ZrSn2S2Se4 in C2/m by rev-vdW-DF2 → calculated band-gap energy 0.18 eV
tetragonal TaWGeSi$_3$ in #99, under biaxial strain of +0.8% in the (100) plane by r2SCAN (remark: without LO-TO splitting) → top zone-centre optical mode 378 cm-1
zinc-blende CdS in F-43m, +2% uniaxial strain along [110], other dimensions held by HSE06 → calculated direct gap E$_g$,dir 1.817 eV; vs measured: unstrained CdS (sphalerite, F-43m): band gap 2.42 eV (298 K)
InSnSb in F-43m by PET-OMat-S (machine-learned potential) → minimum optical phonon frequency ω$_{min}$ at the Γ point (imaginary modes negative) 76.47 cm-1
TaNbBi2 in Pmm2, +2% biaxial strain in the (010) plane, other dimensions held by r2SCAN (remark: without LO-TO splitting) → top zone-centre optical mode 190 cm-1
rhombohedral GeC in #166, under biaxial strain of +1.5% in the (10$\bar{1}$0) plane by GFN1-xTB (tight binding) → average volume per atom 13.2 Å3/atom
CaCuZn in Imma by r2SCAN+SOC → average volume per atom 18.3 Å3/atom
tetragonal Mg$_3$Au$_2$In in #123 by HSE06 → formation energy per atom -0.43 eV atom⁻¹